DFT results

Formula & System & Theory & Remark & Result \\
\hline
free-standing cubic (P-43m) HfO$_2$(111) slab with 5 cation layers & double-sided H$_2$O adsorption, 4 per side per 44 Å² cell & r2SCAN+rVV10 & not checked against measurements; the film left that phase as it relaxed, and what it became depends on the search; some molecules are loosely bound and turn easily; sensitive to the arrangement of H & average bond length of 3-fold coordinated O at the surface with the lower vacuum level 2.12 Å; average Bader charge of O bonded to 3 cations at the surface with the lower vacuum level -1.32 e; average bond length of 4-fold coordinated O at the surface with the lower vacuum level 2.20 Å; average Bader charge of O bonded to 4 cations at the surface with the lower vacuum level -1.35 e; average bond length of 1-fold cation-coordinated OH at the termination with the lower vacuum level 2.06 Å; average Bader charge q(OH) at sites with 1 nearest-neighbour cation on the face of lower vacuum level -0.69 e \\
free-standing (-111) slab of monoclinic (P21/c) Hf$_{0.5}$Zr$_{0.5}$O$_2$ with 3 cation layers & 4 H$_2$O adsorbed on each side of the slab per 44 Å² cell, alternating Hf and Zr cation planes & r2SCAN+rVV10 & not checked against measurements & mean cation–O bond length for 3-coordinate O at the surface 2.13 Å; mean Bader charge of 3-coordinate oxygen at the surface -1.32 e; mean cation–O bond length for 4-coordinate O at the surface 2.19 Å; mean Bader charge of 4-coordinate oxygen at the surface -1.35 e; mean metal–ligand bond length of surface OH species attached to 1 metal centre 2.16 Å; average Bader charge of surface OH bonded to 1 cation -0.69 e \\
substrate-free ZrO$_2$ film with a thickness of 8 cation layers, cut parallel to the (011) plane of the polar Pca21 crystal & polar axis along c, 5 H$_2$O adsorbed on each surface per 38 Å² cell & r2SCAN+rVV10 & not checked against measurements & average metal–oxygen bond distance for O bonded to 3 cations at the negatively poled surface 2.08 Å; average net Bader charge of O with 3 cation neighbors at the P− surface -1.29 e; avg. OH–cation bond length (OH bound to 1 cation, negative polar face) 2.07 Å; average Bader charge q$_B$ of OH attached to 1 cation on the negatively polarised face -0.66 e; average M–(μ_2-OH) bond length at the P− surface 2.17 Å; mean net charge from Bader analysis of OH with 2 cation neighbours on the polarisation's negative face -0.71 e \\